GGA-PBEsol predicts that HgZn4Te5 (R3m) has a directional harmonic mean hole mass ⟨1/m_h*⟩⁻¹ of 0.149 m_0.
r²SCAN predicts that H4SnNCl3 (R3) has an E_f of -0.81 eV per atom.
HSE06+D3 predicts that C7H5NO5 (P-1) (biaxially strained by -1.6% in the (100) plane) has a maximum first-shell bond length around carbon of 1.463 Å and an out-of-plane strain normal to (100) of 2.245 %.
HSE predicts that LiNb3O8 (P21/c) (remark: doubtful) has a directional harmonic mean hole mass ⟨1/m_h*⟩⁻¹ of 2.237 m_0.
r²SCAN predicts that GeNiV6 (Pm-3) (remark: doubtful: it includes the strain energy of another functional's geometry) has an E_f of -0.23 eV per atom.
rMS-RPBEl gives Sc4Mn4PbSi3 (I4mm) (spins alternating (110) planes) an electronic DOS in a window of about ±0.4 eV centered on the Fermi energy of 0.828 states/eV per atom and a maximum site-projected spin moment of 1.683 μ_B.
r²SCAN gives Co3IrSi8 (Cmmm) an atomic volume of 13.2 Å3/atom.
r²SCAN predicts that MnTa11 (Cmmm) has a calculated bandgap energy of 0.00 eV.